{"formula": "TiS2Cl2", "sg": "C2/m", "xc": "r2SCAN+rVV10", "formation energy per atom [eV atom⁻¹]": -1.40}
{"formula": "Ga3Co7", "sg": "C2/m", "xc": "r2SCAN meta-GGA", "elastic tensor component C44 [GPa]": 59.2, "elastic tensor component C55 [GPa]": 107, "elastic tensor component C66 [GPa]": 122, "elastic tensor component C15 [GPa]": 45.4, "elastic tensor component C25 [GPa]": -25.0, "elastic tensor component C35 [GPa]": -17.4}
{"formula": "MgFe2P2O8", "sg": "P1", "xc": "r2SCAN+U", "nearest-neighbour bond length d(P–O) [Å]": 1.52, "nearest-neighbour bond length d(Fe–O) [Å]": 1.97, "nearest-neighbour bond length d(Mg–O) [Å]": 1.99}
{"formula": "Ag2BO2F", "sg": "Cmcm", "xc": "r2SCAN meta-GGA", "F 2p orbital occupancy per atom": 5.5, "centroid of the occupied F 2p PDOS (E_VBM = 0) [eV]": -5.87}
{"formula": "GaFe2Ti3", "sg": "P4/mmm", "xc": "r2SCAN meta-GGA", "Ga 4p orbital occupancy per atom": 2.6, "occupied Ga 4p band centre relative to EF [eV]": -3.12}
{"formula": "Ca5In2P6", "sg": "Pbam", "xc": "r2SCAN meta-GGA", "compression modulus [GPa]": 58}
{"formula": "HfCeLi2Se4", "sg": "P2/m", "xc": "r2SCAN meta-GGA", "intraband plasma frequency [eV]": 2.53, "root-mean-square Fermi velocity [×10⁵ m/s]": 3.82, "figure of merit ρ0λ [×10⁻¹⁶ Ω m²]": 30.7, "min. plasma freq. [eV]": 1.58, "largest principal plasma frequency [eV]": 3.34, "product of resistivity and electron mean free path along the most favourable axis [×10⁻¹⁶ Ω m²]": 19.2}
{"formula": "Pt5Mo", "sg": "Cmmm", "xc": "r2SCAN meta-GGA", "compression modulus [GPa]": 271}
{"formula": "HfY4P5", "sg": "I4/mmm", "xc": "r2SCAN meta-GGA", "remark": "metallic, and in good metals electrons carry most of the heat", "bulk modulus divided by modulus of rigidity": 1.40, "longitudinal sound velocity vL [km s⁻¹]": 6.08, "transverse acoustic velocity [km s⁻¹]": 3.68, "average elastic wave velocity vm [km s⁻¹]": 4.06, "Debye temperature (ΘD) [K]": 434, "minimum lattice thermal conductivity [W m⁻¹ K⁻¹]": 0.96}
{"formula": "Zn4La3Si4", "sg": "Immm", "xc": "r2SCAN meta-GGA", "Bader partial charge averaged over La sites [e]": 1.44, "Bader partial charge averaged over Zn sites [e]": -0.21, "Bader partial charge averaged over Si sites [e]": -0.87}
{"formula": "OsCoBaO6", "sg": "P312", "xc": "r2SCAN+U", "average Bader volume per Ba atom [Å3]": 25.3, "average Bader volume per Co atom [Å3]": 7.1, "average Bader volume per Os atom [Å3]": 9.7, "average Bader volume per O atom [Å3]": 14.1}
{"formula": "C10H10Cl2CoN2O2", "sg": "C2/c", "xc": "r2SCAN+rVV10", "absolute difference between majority- and minority-spin VBM energies [eV]": 0.91, "spin splitting between the conduction band edges [eV]": 0.57}
{"formula": "VCrPt2", "sg": "P4/mmm", "xc": "r2SCAN meta-GGA", "reflectance trough wavelength [nm]": 700, "R at the reflectance dip [%]": 53}
{"formula": "CdTe", "sg": "Pnma", "xc": "r2SCAN+rVV10", "modulus of rigidity [GPa]": 12.2, "E-modulus [GPa]": 29.8, "Poisson ratio (ν)": 0.22, "density [g/cm^3]": 6.04, "bulk modulus (K) [GPa]": 15.8, "elastic anisotropy (universal index)": 0.96, "observed": "CdTe (F-43m): shear modulus = 14.2 GPa, Young's modulus = 38.1 GPa (literature aggregate value), Poisson's ratio = 0.4; CdTe (cubic ZnS type, F-43m): bulk modulus = 42 GPa (mean cation polyhedral modulus, equals crystal's by symmetry); CdTe (cubic, F-43m): density = 5.86 g/cm³"}
{"formula": "HgCs6S4", "sg": "P63mc", "xc": "r2SCAN+rVV10", "formation energy per atom [eV atom⁻¹]": -1.19}
{"formula": "AlAgRb2H6", "sg": "I4/mmm", "xc": "r2SCAN shifted to the HSE06 gap", "static refractive index n(0)": 2.01, "electronic part of the relative permittivity (εel)": 4.04, "refractive index n (λ = 589 nm)": 2.12, "long-wavelength Δn": 0.004, "optical anisotropy Δn (589 nm)": 0.009, "direct absorption onset at α = 1 μm⁻¹ [eV]": 3.10}